Q: What does r2SCAN give for KGaSnO$_{4}$ [P2$_{1}$/m]?
A: The density is 4.68 g/cm^3, the E$_{hull}$ (compound itself excluded from the hull) is 22 meV atom⁻¹ and the atomization energy per atom is 4.56 eV per atom.

Q: What does r2SCAN give for Sr$_{2}$BiTaO$_{6}$ [P2$_{1}$/c]?
A: The r2SCAN high-frequency relative permittivity is 5.00.

Q: What does PBE give for Rh$_{6}$Bi$_{2}$As$_{3}$ [P$\bar{6}$m2]?
A: The enthalpy of formation is -0.30 eV per atom.

Q: What does r2SCAN give for BiPtS [P213]?
A: The enthalpy of formation is -0.36 eV per atom.

Q: What does r2SCAN give for C15 CaPt2 [Fd-3m]?
A: The width of the spectral range with hyperbolic behavior is 0.00 eV, the chroma is 6, the perceptual lightness L* is 80, the a* (+ red, − green) is 0.00, the CIE b* is 6 and the minimum plasma energy over polarizations is 4.89 eV.

Q: What does r2SCAN give for Mg2Rh3Ge [P63/mmc]?
A: The density is 7.59 g/cm^3, the E$_{hull}$ (compound itself excluded from the hull) is 163 meV atom⁻¹, the atomization energy per atom is 4.43 eV per atom and the electronic density of states at the Fermi level N(E$_{F}$) is 0.65 per eV per atom.

Task: estimate the an optimally tuned hybrid (PBE-based, with a spin-orbit correction) result for Na$_{4}$HgSb$_{2}$ [R$\bar{3}$m].
Answer: computed smallest vertical gap minus fundamental gap at the optimally tuned hybrid level 0.29 eV

Q: What does HSE06 give for CaTiN$_{2}$ [I$\bar{4}$2d]?
A: The computed smallest direct band-gap energy E$_{g}$,dir is 3.83 eV.